Computed values

amorphous multicomponent oxide with In, Ga and Zn cations in a mole ratio of 2:1:1, O atom (neighbours Ga at 1.86 Å (which has 3 O), Zn at 2.02 Å (4 O), In at 2.20 Å (6 O), Zn at 2.37 Å (6 O); 3.02 Å from the defect) at an O vacancy (charge +1; the missing O was bonded to 1 Ga and 2 Zn; nearest metals Ga at 1.8 Å, Zn at 2.0 Å, Zn at 2.8 Å, Zn at 3.0 Å and Zn at 3.3 Å) by HSE06 on r2SCAN geometries (remark: not checked against measurements; a learned potential made the glass; this form is never the stable one in HSE06) => Fermi contact coupling A_iso of ¹⁷O -38.6 MHz, smallest-magnitude ¹⁷O A-tensor principal component -27.2 MHz, ¹⁷O hyperfine tensor eigenvalue of second-largest magnitude -27.4 MHz, oxygen-17 principal hyperfine parameter A of largest magnitude -61.2 MHz
3C-SiC [F-43m, cubic], H on the C site, charge +1, H relaxed off the site, like an interstitial beside a vacancy, no free-carrier scattering, 1e20 defects/cm³ by PBEsol (partly with r2SCAN force constants) + T-matrix and Boltzmann transport (remark: the same calculation in r2SCAN missed its lab check on dopants that give free carriers; the defect's scattering is probably a little low; may not be converged in the phonon mesh; from a small supercell, whose images affect the defect strongly) => κ_L (300 K, boundary MFP 20 nm) 27.9 W/(m·K), κ_L (300 K, boundary MFP 100 nm) 55.3 W/(m·K), κ_L (300 K, boundary MFP 1000 nm) 83.4 W/(m·K)
gas-phase reaction SiMe3(NMe2) + H2O → SiMe2(NMe2)(OH) + CH4 by ωB97M-V//PBE0-D3(BJ) => reaction enthalpy at 298 K -112.4 kJ mol⁻¹, G(products) − G(reactants) at 298 K and 1 bar -110 kJ mol⁻¹, G(products) − G(reactants) at 500 K and 1 bar -108 kJ mol⁻¹, G(products) − G(reactants) at 700 K and 1 bar -106 kJ mol⁻¹
platinum silicide (PtSi) [Pnma, orthorhombic], Al on the Pt site by LAK + defect scattering theory (remark: not checked against measurements; the crystal distorts easily, so it may depend on the cell) => orientationally averaged specific residual resistivity (dilute limit) 34.7 μΩ cm per at.%
gallium phosphide (GaP), Hf on the Ga site, charge +1 by r²SCAN => diagonal element of the isotropic on-site force-constant matrix of Hf 15.6 eV/Å²
a single Ru adatom on Ru(0001) under 3% of biaxial tension by r2SCAN+rVV10 (remark: not checked against measurements) => hopping diffusion barrier E_hop along the lowest-barrier direction 0.567 eV
SiCl(CH3)3* on W(110) by detailed balance with unit sticking on rev-vdW-DF2 (remark: this method missed its lab check on binding energies) => log10(k_des/s⁻¹) at 200 °C 9.3, log10(k_des/s⁻¹) at 300 °C 10.4, log10(k_des/s⁻¹) at 400 °C 11.1
interstitial H near the interface of amorphous Al2O3 on β-Ga2O3(-201), 0.0 Å into the β-Ga2O3 from interface 2, bonded to 1 O at charge +1, bonded to 1 Ga at charge -1, Fermi level at the VBM of β-Ga2O3, against H2 molecules by HISS (remark: one site in one model; not checked against measurements) => formation energy, charge state +1 -4.22 eV
HfOF2 in the amorphous phase, ligand transfer F* + Hhfac → hfac* + HF, which hands hfac to a top Hf atom (originally bonded to 6 F), 1.39 nm² cell by RPBE//r2SCAN+rVV10 (remark: r2SCAN+rVV10 missed its lab check on barriers; a higher saddle may lie on the way; one site of one small amorphous model; the barrier may be largely the molecule's release from another site) => E_a from the adsorbed state 1.23 eV, TS energy relative to separated reactants 1.21 eV, reverse barrier from the adsorbed products 0.21 eV, max_(i<j) (E_j − E_i) along the reaction path, including desorption 1.23 eV
Lu-Ni-Ga compound Lu4NiGa12 [Im-3m, cubic], r2SCAN structure by r²SCAN => Sharvin conductance per unit area through the (001) plane 0.234 ×10¹⁵ S/m², Sharvin conductance per unit area through the (110) plane 0.235 ×10¹⁵ S/m², Sharvin conductance per unit area through the (111) plane 0.240 ×10¹⁵ S/m²
a-SiO2 with an OH site density of 4.1 sites/nm², reaction O-H* + BuCHCH2 → O-(BuCHCH2·H)* (BuCHCH2 = 1-hexene), 1.45 nm² cell by ωB97M-V//r2SCAN+rVV10 (remark: not checked against measurements; one patch of a glass that a learned potential made; the slab has a lower form) => E(adsorbed products) − E(separated reactants), with the surface annealed -1.20 eV
free-standing HfO2 slab (parent phase: tetragonal P42/nmc, orientation: (001), cation layers: 6), indexed on a 3.6 × 3.6 × 5.2 Å cell, with 1 HF taken up on each face per 25 Å² cell by r2SCAN+rVV10 (remark: not checked against measurements; the film left that phase as it relaxed, and what it became depends on the search) => half the slab's total excess 2D stress along the 5.04 Å lattice vector (tensile positive) -4.15 N/m, excess stress per surface transverse to the 5.04 Å cell edge (positive values tensile) -5.73 N/m, absolute off-diagonal in-plane component of the excess stress tensor per face, with one axis along the 5.04 Å cell edge 1.79 N/m